DFT results

LaNbPO (P4/nmm, tetragonal), (100)-oriented surface, film 12.0 angstroms in thickness / r2SCAN / density of states within about 0.2 eV of the Fermi level 0.369 states/eV per atom
In7Te10 (R32, rhombohedral), Mo_Te center (site 3 of 5), 1/20 substitution / DD-RSH-CAM / theoretical widest gap near the Fermi level 1.380 eV / theoretical gap between filled and empty levels 1.380 eV / net spin moment of the cell 4 μB / largest spin moment on one atom 3.576 μB
Ra2PbTeO6 (Fm-3m), Bi substituting for Pb, 1 in 4 / r2SCAN (remark: doubtful) / substitution energy 1.28 eV
SrCaPtAu, (110)-oriented slab, thickness of about 8 Å, with substitution of the outermost Au by Cu / PBEsol (remark: doubtful) / density of states within about 0.2 eV of the Fermi level 0.436 states/eV per atom